{"compound": "α-Al₂O₃", "space_group": "No. 167", "system": "substitutional platinum impurity at the aluminum site (Pt_Al), charge -1, spin 1, about C3 symmetry, nucleus: Al with 6 O at 1.81 to 1.99 Å, 3.59 Å from the atom with the most spin, mean of 3 alike", "method": "r2SCAN on HSE06 geometries", "²⁷Al nuclear quadrupole coupling constant (NQCC) [MHz]": -4.36, "net spin within the atom's Voronoi cell [electrons]": 0.002}
{"compound": "wurtzite AlN", "system": "substitutional gold impurity at the aluminum site (Au_Al), charge 0, spin 1, about C1 symmetry, nucleus: Al with 4 N at 1.87 to 1.89 Å, 3.22 Å from the atom with the most spin", "method": "r2SCAN on HSE06 geometries", "²⁷Al nuclear quadrupole coupling constant (NQCC) [MHz]": -2.58, "net spin within the atom's Voronoi cell [electrons]": 0.004}